## one H₂O molecule on freestanding O-doped porous graphene (pore of one missing six-atom ring, 6 substitutional O atoms at the rim), permeation TS
r2SCAN+rVV10 results
distance d_CM along the surface normal from the sheet's mid-plane to the centre of mass: 0.00 Å
centre-of-mass distance from the centre of the defect measured parallel to the sheet: 0.05 Å
acute angle between the line from the molecule's O to the mean of its H and the sheet's normal: 90 degrees
atoms-in-molecules (AIM) net charge of the molecule: -0.02 e
shortest H(molecule)–O(sheet) distance: 1.93 Å
longest O-H bond length in the molecule: 0.963 Å

## one H2S molecule on free-standing monolayer h-BN with a triangular nine-atom hole (six B and three N) whose 9 rim atoms each carry one H, permeation TS
r2SCAN+rVV10 results
distance d_CM along the surface normal from the sheet's mid-plane to the centre of mass: 0.13 Å
centre-of-mass distance from the centre of the defect measured parallel to the sheet: 0.33 Å
acute angle between the line from the molecule's S to the mean of its H and the sheet's normal: 76 degrees
atoms-in-molecules (AIM) net charge of the molecule: 0.01 e
shortest distance from the molecule's H to the sheet's H: 2.00 Å
shortest S(molecule)–H(sheet) distance: 2.31 Å

## one NO molecule on free-standing pristine hexagonal bilayer SiO2, at the transition state for passing through
r2SCAN+rVV10 results
distance d_CM along the surface normal from the sheet's mid-plane to the centre of mass: 1.81 Å
angle between the line from the molecule's N to its O and the normal that points away from the sheet: 0 degrees
atoms-in-molecules (AIM) net charge of the molecule: -0.03 e
shortest distance from the molecule's O to the sheet's O: 2.67 Å
shortest N(molecule)–Si(sheet) distance: 3.09 Å
N-O bond length in the molecule: 1.155 Å